Calculated properties

MgScCuZn (F-43m)
functional: rev-vdW-DF2
heat of formation: -0.28 eV atom⁻¹

GaBNP (Pmc21)
functional: LDA
remark: doubtful: it includes the strain energy of another functional's geometry
heat of formation: -0.47 eV atom⁻¹

Nb6NiGa (Pm-3)
functional: PBEsol
heat of formation: -0.14 eV atom⁻¹

YRhP (P-62m)
functional: HSE06
remark: doubtful: it includes the strain energy of another functional's geometry
heat of formation: -1.45 eV atom⁻¹

W3Ir5 (Amm2)
functional: MS2
remark: doubtful: it includes the strain energy of another functional's geometry
heat of formation: -0.33 eV atom⁻¹

Ag2CdSnBr6 (R3)
functional: PET-MAD-S 1.6 (machine-learned potential)
heat of formation: -0.82 eV atom⁻¹

YScTe (P4/nmm)
functional: SOGGA
heat of formation: -0.98 eV atom⁻¹

HfGe (P63/mmc), wurtzite starting geometry
functional: r2SCAN-L
heat of formation: -0.28 eV atom⁻¹